First-principles data

| compound | symmetry | system | method | remark | top optical phonon [cm⁻¹] |
|---|---|---|---|---|---|
| VMnAl₂ | F4̄3m, cubic | -3% strain along the [110] axis, no transverse cell relaxation | PET-OMat-S (machine-learned potential) | without LO-TO splitting | 425 |
| BaAg2As2 | I4/mmm | on the lattice of BaAg2Si2 | r2SCAN | without LO-TO splitting | 241 |
| In₂Al₂PAs₃ | P3m1, trigonal | under biaxial strain of +2.4% in the (101̄0) plane | PET-MAD-S 1.6 (machine-learned potential) | without LO-TO splitting | 407 |
| AgZn₂AlO₄ | I4̄2m, tetragonal | - | PBEsol | without LO-TO splitting | 715 |
| L1₁-ordered PtCu | - | P = 6 GPa | MACE-MPA-0 (machine-learned potential) | without LO-TO splitting | 240 |
| HfTiTe4 | P2/m | at 1.5 GPa | rVV10 | without LO-TO splitting | 235 |
| PbGeAs₂ | I4̄2d, tetragonal | at the lattice parameters of CdGeAs₂ | SevenNet-0 (machine-learned potential) | without LO-TO splitting | 255 |
| NaLiTeO₄ | I4̄, tetragonal | - | PBEsol | without LO-TO splitting | 769 |